Computed values

## monoclinic argentic oxide in P21/c, (001) facet, film 8.1 angstroms in thickness
DFT (PBE) results
calculated bandgap energy: 0.00 eV
experiment: bulk AgO (monoclinic, P21/c): band gap 0.7 eV